{"compound": "Si_P point defect in unsupported 1L black phosphorus", "method": "rev-vdW-DF2", "lowest-energy charge state for a mid-gap Fermi level [e]": 0.00}
{"compound": "gaseous ReH3⁻", "system": "quartet, anion of: rhenium trihydride", "method": "ωB97X-D3(BJ)", "remark": "the ion may have a lower form", "Hirshfeld atomic charge of Re [e]": -0.39, "Hirshfeld q_min(H) [e]": -0.25, "most positive H net atomic charge by Hirshfeld partitioning [e]": -0.18, "Re Hirshfeld spin population": 2.95, "lowest Hirshfeld spin population among the hydrogen atoms": 0.01, "maximum Hirshfeld spin population on a single H atom": 0.03}
{"compound": "an isolated pair of neutral O and Hf atoms", "system": "lowest electronic state found, head-on collision, by centre-of-mass energy", "method": "scalar-relativistic LDA", "remark": "not checked against measurements", "distance of closest approach at 300 eV [angstrom]": 0.670, "distance of closest approach at 1000 eV [angstrom]": 0.4725, "distance of closest approach at 3000 eV [angstrom]": 0.3216}
{"compound": "CoSi2(111) without adsorbates, its outer trilayer consisting of one Co plane between two Si planes", "system": "B atom (in B2H5; bonded to 3 H and B, and to Si and Co of the surface) of reacted B2H6 (split into B2H5 (on Co and Si) and H (on Co)), coverage 0.91 × 10¹⁴ cm⁻²", "method": "RPBE ΔSCF on r2SCAN+rVV10 geometries", "remark": "not checked against measurements; other products may be lower", "B 1s core-electron binding energy shift (ΔCEBE) from B attached to 4 H and another B in an isolated B2H6 molecule, with the adsorbate-free slab's work function added [eV]": -2.05}
{"compound": "cyclo[C(CH2)CCHCHCH] adsorbed on Si-terminated PtSi(011) (axes b < a < c)", "method": "rev-vdW-DF2", "remark": "this method missed its lab check", "formation energy w.r.t. CH4(g) + H2(g) [eV]": 6.13}
{"compound": "amorphous Ga-Zn oxide (Ga:Zn = 1:1)", "system": "Zn atom (neighbours O at 1.88, 2.03, 2.03 and 2.06 Å; H at 2.00 Å; nearest metal Ga at 2.78 Å; 2.0 Å from the defect) at interstitial H (charge 0; as H on metal; nearest metals Zn at 1.7 Å, Zn at 2.0 Å, Ga at 3.0 Å, Ga at 3.1 Å and Ga at 3.1 Å)", "method": "r2SCAN meta-GGA", "remark": "a learned potential made the glass; this form is never the stable one in HSE06", "s-orbital spin population in the atom's PAW sphere [electrons]": -0.008, "np↑ − np↓ within the atomic PAW sphere [electrons]": -0.003, "spin-up minus spin-down d occupation in the atom's PAW sphere [electrons]": 0.050}
{"compound": "OH-terminated m-HfO2(-111) (terminal OH: 2.3 nm⁻², bridging OH: 2.3 nm⁻²)", "system": "Hf atom (in Br2HHfO; bonded to O and 2 Br, and to 3 O of the surface) of the adsorbed product of the step O-HfBr3* + H2O → O-HfBr2(OH)* + HBr (earlier: HfBr4 binds at O-H and loses Br as HBr), coverage 0.76 × 10¹⁴ cm⁻²", "method": "r2SCAN ΔSCF on r2SCAN+rVV10 geometries", "remark": "its lab check passed, but had no case like this; the product may have lower forms; less sure for a transition metal in a compound", "ΔBE(Hf 4f7/2) vs. the substrate peak [eV]": 0.47, "Hf 4f7/2 BE shift from the substrate line (initial-state part only) [eV]": 0.28, "ΔBE_final(Hf 4f7/2) vs. substrate peak [eV]": 0.19}
{"compound": "reaction Ru(Me-amd)* + H* → Ru* + HMe-amd* on Ru(10-15)", "system": "HMe-amd: N,N'-dimethylacetamidine, Me-amd: N,N'-dimethylacetamidinate", "method": "harmonic transition-state theory on RPBE//rev-vdW-DF2", "remark": "the saddle is only one stage's, and another may be higher; DFT didn't follow the whole path", "log10 of the forward rate constant in site⁻¹ s⁻¹ at 200 °C and unit coverages": -10.3, "log10 of the forward rate constant in site⁻¹ s⁻¹ at 300 °C and unit coverages": -6.5, "log10 of the forward rate constant in site⁻¹ s⁻¹ at 400 °C and unit coverages": -3.8, "log10 of the reverse reaction rate per site in s⁻¹ at unit coverages and 300 °C": -0.2}
{"compound": "SiHCl3 adsorbed on bare TiN(100)", "system": "coverage 0.86 per nm², intact", "method": "rev-vdW-DF2", "remark": "at best metastable, as a reacted form is lower in r2SCAN+rVV10", "shortest adsorbate–surface Si–N distance [angstrom]": 1.73}
{"compound": "gaseous Mo(NMe2)3", "system": "name: tris(dimethylamido)molybdenum", "method": "B2GP-PLYP-D3(BJ)//ωB97X-D3(BJ)", "remark": "not checked against measurements", "vertical ionization energy [eV]": 7.04}
{"compound": "product complex (PC) for the ligand exchange WCl5(g) + AlH3(g) → WHCl4(g) + AlH2Cl(g)", "system": "spin doublet", "method": "ωB97X-V", "q_Hirshfeld (first reactant fragment) [e]": -0.15, "net spin population (α − β) on the first reactant moiety": 0.98}
{"compound": "bare Mo(110) surface relative to amorphous SiO2 with 4.1 OH nm⁻²", "system": "initial uptake of MoOF4 after the inhibitor (dimethylamino)trimethylsilane (100 Pa; a layer with a one-molecule gap in each cell wherever it stays), precursor pressure at the surface 10 Pa", "method": "transition-state theory on optB88-vdW//r2SCAN+rVV10 (no better than guessing on published processes)", "remark": "r2SCAN+rVV10 missed its lab check on sticking probabilities; first steps on ideal surfaces, not a film's selectivity; one patch of a glass that a learned potential made; the slab has a lower form; this approach missed its lab check on selectivity; uptake on Mo(110) may be too high", "lg of the substrate-to-substrate uptake rate ratio, Mo(110) divided by SiO2, T = 250 °C": 5.7}
{"compound": "OH adlayer on Al-terminated RuAl(100)", "system": "surface cell area 1.07 nm²", "method": "optB88-vdW//rev-vdW-DF2", "remark": "not checked against measurements; the surface itself rearranges", "average formation energy per adsorbate at a coverage of 9.3 nm⁻², relative to gas-phase H2O and H2 [eV]": -1.52, "average formation energy per adsorbate at a coverage of 11.2 nm⁻², relative to gas-phase H2O and H2 [eV]": -1.50, "average formation energy per adsorbate at a coverage of 13.0 nm⁻², relative to gas-phase H2O and H2 [eV]": -1.37, "average formation energy per adsorbate at a coverage of 19.5 nm⁻², relative to gas-phase H2O and H2 [eV]": -0.96}
{"compound": "amorphous Al2O3 surface bearing 7.2 OH per square nanometre", "system": "etch step HCl(g) → Cl (held as an anion, near the surface but with no covalent bond to it) + H (on 1 OH) (HCl splitting its H-Cl bond, starting over Al and O), 1.11 nm² surface cell", "method": "r2SCAN+rVV10", "remark": "not checked against measurements; no saddle was found; one patch of a glass that a learned potential made; the barrier from the intact adsorbed state is unknown; the surface is metastable, as it has a lower form", "activation barrier relative to the initial state [eV]": 0.00}
{"compound": "N2H4* → 2 NH2* on Rh(111)", "method": "RPBE//rev-vdW-DF2", "remark": "not checked against measurements", "surface reaction energy ΔE, each adsorbate in its own cell [eV]": -1.26}
{"compound": "near-interface N dangling bond back-bonded to two Ga and one Al for Si3N4 on polar Al0.25Ga0.75N faces", "system": "1.0 Å into the Al0.25Ga0.75N from interface 2, the N face, (000-1), of Al0.25Ga0.75N against Si3N4, total charge +1, reaction: N-H + H on an anion → bare N + H2", "method": "r2SCAN meta-GGA", "remark": "one path at one site in one model; the bonds that change differ from those named; the end was held apart, and is no minimum; a doubtful saddle; no saddle lies above both ends; more than one step, with one saddle converged; the path dips below its start; a lower spin state wasn't relaxed; only H's modes are counted; not checked against measurements", "zero-point vibrational energy (ZPVE) correction to the forward barrier height, with H [eV]": -0.233, "change in forward barrier height due to zero-point energy, deuterated [eV]": -0.165, "ZPE(transition state) − ZPE(final state) for hydrogen [eV]": 0.000, "ZPE correction to the reverse activation energy (D) [eV]": 0.000, "reaction-energy shift from zero-point motion for ¹H [eV]": -0.233, "reaction-energy shift from zero-point motion for ²H [eV]": -0.165}